First-principles data

When the neutral O self-interstitial in MgCu$_{6}$O$_{8}$ (space group Fm-3m) (30-atom supercell, referenced to the pure elements) is calculated with r2SCAN meta-GGA, the energy of formation is 0.89 eV.
When a neutral Mo-on-Ta antisite in TaNbMoRh (space group F-43m) (32-atom supercell, referenced to the pure elements) is calculated with HSE06 hybrid DFT (remark: doubtful: it includes the strain energy of another functional's geometry), the energy of formation is 1.14 eV.
We ran r2SCAN meta-GGA on a neutral Sc interstitial in Sc3Se (space group Pnma) (32-atom cell, Se-rich) and found that its energy of formation is 3.81 eV.
When the neutral H vacancy in K$_{4}$H$_{3}$F (space group Pm-3m) (32-atom supercell, referenced to the pure elements) is calculated with SevenNet-l3i5 (machine-learned potential), the energy of formation is 0.25 eV.